First-principles data

Task: estimate the ωB97X-D3(BJ) result for the gas-phase ligand exchange NiCl2 + SiH3N(CH3)2 → Ni(N(CH3)2)Cl + SiH3Cl.
Answer: first reactant's reacting Ni–Cl bond length 2.07 Å, first-reactant Mayer bond order for the Ni–Cl bond that undergoes reaction 1.15, Hirshfeld partial charge on the Ni atom of the first reactant 0.41 e, R_Si–N (reacting bond in reactant 2) 1.72 Å, Mayer bond order of the reacting Si-N bond in the second reactant 1.11 and charge on the silicon centre in the second reactant by Hirshfeld partitioning 0.34 e